First-principles data

r2SCAN gives VNiRuGe (space group I-4m2) an average V Bader charge of 1.11 e, an average Ni Bader charge of -0.24 e, an average Ru Bader charge of -0.75 e and an average Ge Bader charge of -0.12 e.
r2SCAN predicts that Sc2NiSi2 (space group P4/mbm) has an unscreened Drude plasma energy of 2.26 eV, a minimum unscreened ħω_p over polarizations of 2.04 eV, an energy of the lowest plasmon mode of 17.06 eV, a solar absorptivity of the opaque material of 50 %, a luminous transmittance T_lum for a 10 nm thin film of 20 % and a width of the hyperbolic frequency range of 0.00 eV.
HSE06 gives V6F13 (space group P-1) a calculated bandgap of 0.37 eV.
r2SCAN+rVV10 predicts that Cs2H2Te (space group C2/c) has an electron density-of-states effective mass of 1.5 m_e, a NC (300 K) of 4.7e+19 cm⁻³, an energy separation to the next conduction band of 0.20 eV, an effective mass of holes of 3.1 m_e, a density-of-states mass md* for holes of 11 m_e and an effective density of states at the valence band edge at 300 K of 9e+20 cm⁻³.
r2SCAN predicts that LaYCu4Sn4 (space group P4mm) has a cell volume per atom of 20.9 Å³/atom.
HSE06 predicts that RbTiBr3 (space group P-1) has a calculated minimum vertical gap between the valence and conduction bands of 2.72 eV.
r2SCAN gives Sr3Pt2Sn4 (space group C2/m) a Re(ε) at 633 nm of 2.4 and an ε2 at 633 nm of 26.
r2SCAN gives NbFe4Pt5 (space group P4/mmm) an average QTAIM atomic volume of Nb of 12.7 Å^3, an average QTAIM atomic volume of Fe of 10.2 Å^3 and an average QTAIM atomic volume of Pt of 18.1 Å^3.
r2SCAN predicts that YHf2P3 (space group P-3m1) has a Fermi-level DOS including spin-orbit effects of 0.30 per eV per atom and an E_coh (SOC) of 5.93 eV per atom.
r2SCAN predicts that Ca3Y2UN6 (space group C2/m) has an E above hull of 0.0 meV per atom, an atomization energy per atom of 5.73 eV per atom, a crystallographic density Dx of 5.81 g/cm3 and a formation energy per atom including spin-orbit coupling of -1.695 eV per atom.
r2SCAN predicts that ErIrSi (space group Pnma) has an interband imaginary permittivity ε″ at 0.5 eV of 29, an interband imaginary permittivity ε″ at 0.75 eV of 21, an interband imaginary permittivity ε″ at 1 eV of 22, an interband imaginary permittivity ε″ at 1.25 eV of 22, an interband imaginary permittivity ε″ at 1.5 eV of 20 and an interband imaginary permittivity ε″ at 2 eV of 12.
r2SCAN+rVV10 gives CsCaAlTe3 (space group Cmcm) a cell volume per atom of 37.3 Å³/atom.
r2SCAN+U+rVV10 gives CsPb2MnBr8 (space group P-1) a principal EFG component Vzz at the Mn site of 0.95 ×10²¹ V/m², an asymmetry parameter of the electric field gradient at Mn of 0.60, an unsigned quadrupole coupling constant (QCC) of Mn of 7.59 MHz and a position of the highest-frequency peak in the manganese NQR spectrum of 2.15 MHz.
r2SCAN gives Zr3Ti4 (space group P6_3/m) a Re(ε) at 633 nm of -2.6 and an ε2 at 633 nm of 29.
r2SCAN+rVV10 predicts that Sr4Te3Se (space group P2/c) has a first-order pressure coefficient of the electronic gap of -64.5 meV/GPa, a calculated V(dE_g/dV) of 2.50 eV, a calculated dE_g^dir/d ln V of 2.50 eV and a hydrostatic bulk modulus of 38.7 GPa.
r2SCAN+rVV10 predicts that La4P3Cl (space group Cmmm) has a ΔHf of -1.96 eV per atom.
r2SCAN predicts that CaPd(BO3)2 (space group R-3) has an incompressibility of 133 GPa.
r2SCAN gives Ta2V4Ga3N3 (space group C2/c) a Fermi-level DOS including spin-orbit effects of 0.43 per eV per atom.
r2SCAN predicts that Sr2MgIn3 (space group Fmmm) has a ΔHf of -0.49 eV per atom.
r2SCAN+rVV10 gives Rb3PbCl5 (space group Pnma) an electron density-of-states effective mass of 5.9 m_e, a NC (300 K) of 3.6e+20 cm⁻³, an energy separation to the next conduction band of 0.00 eV, an effective mass of holes of 6.4 m_e, a density-of-states mass md* for holes of 7.8 m_e and an effective density of states at the valence band edge at 300 K of 5.5e+20 cm⁻³.
r2SCAN predicts that Ni5RhPt6 (space group Immm) has a calculated bandgap of 0.00 eV.
r2SCAN predicts that Sr3Sc2Ge3O12 garnet has an occupation n_3d per Sc atom of 1.2, a scandium 3d band centre (filled states only, valence band top at zero) of -2.20 eV, an occupation n_4s per Ge atom of 0.5, a germanium 4s band centre (filled states only, valence band top at zero) of -6.27 eV, an occupation n_4p per Ge atom of 1.0 and a germanium 4p band centre (filled states only, valence band top at zero) of -3.39 eV.
r2SCAN+rVV10 predicts that Na2Ag2CdBr6 (space group C2/m) has an electron effective mass at 4° from [101] of 0.31 m_e, an electron effective mass along the b axis of 0.33 m_e and an electron effective mass at 6° from [10−1] of 0.35 m_e.
r2SCAN predicts that the Mössbauer signal from 193Ir nuclei in ZrNiIrAl (space group F-43m) has an Ir Mössbauer shift δ (w.r.t. Ir metal) of 1.27 mm/s.
r2SCAN gives Cu2PdSi (space group I-4m2) a NN Cu–Cu separation of 2.60 angstrom, a minimum copper–palladium bond distance d_min of 2.60 angstrom and a minimum copper–silicon bond distance d_min of 2.60 angstrom.
r2SCAN gives Hf4TiZn (space group P4/mmm) a calculated bandgap of 0.00 eV.
r2SCAN gives PrMnGe (space group P4/nmm) an interband imaginary permittivity ε″ at 3 eV of 14 and an interband imaginary permittivity ε″ at 5 eV of 12.
r2SCAN+rVV10 predicts that BaBiTe2F (space group P4/nmm) has a cell volume per atom of 31.4 Å³/atom.
r2SCAN predicts that SmNiGe2 (space group Cmcm) has an elastic constant C11 of 156 GPa, an elastic constant C12 of 76.7 GPa, an elastic constant C13 of 67.7 GPa, an elastic constant C22 of 176 GPa, an elastic constant C23 of 97.6 GPa and an elastic constant C33 of 165 GPa.
r2SCAN gives Gd2Sc2Tl2O (space group I4/mmm) a ΔHf of -1.28 eV per atom.
r2SCAN+rVV10 gives AgPbI3 (space group Cmc21) an average Ag Bader charge of 0.33 e, an average Pb Bader charge of 1.00 e and an average I Bader charge of -0.44 e.
r2SCAN gives MgCo2RhC (space group P4/mmm) a minimum cobalt–carbon bond distance d_min of 1.91 angstrom, a minimum rhodium–carbon bond distance d_min of 2.01 angstrom and a minimum magnesium–rhodium bond distance d_min of 2.70 angstrom.